Q: What does r²SCAN give for NbNiSi (#129) (remark: doubtful: it includes the strain energy of another functional's geometry)?
A: The energy relative to the ordered F-43m structure is 338.3 meV per atom.

Task: estimate the SevenNet-l3i5 (machine-learned potential) result for MnCoS (#129).
Answer: energy relative to the ordered F-43m structure 48.76 meV per atom

Q: What does PET-OMat-S (machine-learned potential) give for MnPtSb (#131)?
A: The energy relative to the ordered F-43m structure is 138.1 meV per atom.

Task: estimate the GGA-PBE result for ZrPtGe (#215) (remark: doubtful: it includes the strain energy of another functional's geometry).
Answer: energy relative to the ordered F-43m structure 413.7 meV per atom

Task: estimate the GGA-PBE result for BaCaLuAsO6 (#129).
Answer: energy relative to the ordered F-43m structure -13.92 meV per atom

Task: estimate the LDA result for ZrCoAs (#111) (remark: doubtful: it includes the strain energy of another functional's geometry).
Answer: energy relative to the ordered F-43m structure 444.8 meV per atom

Q: What does HSE06+D3(BJ) give for TiSiO4 (#91) (remark: doubtful: it includes the strain energy of another functional's geometry)?
A: The energy relative to the ordered F-43m structure is 15.77 meV per atom.

Task: estimate the PBE+D3(BJ) result for NaAgO (#215) (remark: doubtful: it includes the strain energy of another functional's geometry).
Answer: energy relative to the ordered F-43m structure -18.67 meV per atom

Task: estimate the SevenNet-l3i5 (machine-learned potential) result for ordered Ba0.5Sr0.5Hf0.5Zr0.5O3 (#131).
Answer: energy relative to the ordered F-43m structure 1.081 meV per atom

Task: estimate the GGA-PBE result for BaSrZrSnO6 (P4/nmm) (remark: doubtful: it includes the strain energy of another functional's geometry).
Answer: energy relative to the ordered F-43m structure 17.37 meV per atom

Task: estimate the GGA-PBE result for LiAuSb (#129) (remark: doubtful: it includes the strain energy of another functional's geometry).
Answer: energy relative to the ordered F-43m structure 96.33 meV per atom

Task: estimate the LDA result for CsRbSCl6 (#129) (remark: doubtful: it includes the strain energy of another functional's geometry).
Answer: energy relative to the ordered F-43m structure -2.921 meV per atom

Q: What does SCAN give for PdNiAuZn (P4222) (remark: doubtful: it includes the strain energy of another functional's geometry)?
A: The energy relative to the ordered F-43m structure is 14.44 meV per atom.

Task: estimate the LDA result for CsKAgInCl6 (#129) (remark: doubtful: it includes the strain energy of another functional's geometry).
Answer: energy relative to the ordered F-43m structure 34.25 meV per atom

Task: estimate the PET-OMAD-S (machine-learned potential) result for YScAuGa (#131).
Answer: energy relative to the ordered F-43m structure 0.455 meV per atom

Task: estimate the PET-OMat-S (machine-learned potential) result for LiCuS (#131).
Answer: energy relative to the ordered F-43m structure 17.34 meV per atom

Q: What does PET-OMat-S (machine-learned potential) give for RuPtAgAl (#129)?
A: The energy relative to the ordered F-43m structure is 16.62 meV per atom.

Q: What does LDA give for MnAuNiIn (#215) (remark: doubtful: it includes the strain energy of another functional's geometry)?
A: The energy relative to the ordered F-43m structure is -7.092 meV per atom.

Task: estimate the GGA-PBE result for BaSrHfSnO6 (P42/mmc) (remark: doubtful: it includes the strain energy of another functional's geometry).
Answer: energy relative to the ordered F-43m structure 7.193 meV per atom

Q: What does LDA+U give for CsRbMnHgF6 (#131) (remark: doubtful: it includes the strain energy of another functional's geometry)?
A: The energy relative to the ordered F-43m structure is -82.93 meV per atom.

Task: estimate the LDA (VWN) result for MnPtAgPb (P-43m) (remark: doubtful: it includes the strain energy of another functional's geometry).
Answer: energy relative to the ordered F-43m structure 16.55 meV per atom

Q: What does r2SCAN0 give for LiZnN (#131) (remark: doubtful: it includes the strain energy of another functional's geometry)?
A: The energy relative to the ordered F-43m structure is 103.8 meV per atom.

Q: What does GGA-PBE give for CsRbSnI6 (#131) (remark: doubtful: it includes the strain energy of another functional's geometry)?
A: The energy relative to the ordered F-43m structure is -0.198 meV per atom.

Q: What does GGA-PBEsol give for LaPbAlTiO6 (P4/nmm)?
A: The energy relative to the ordered F-43m structure is 8.080 meV per atom.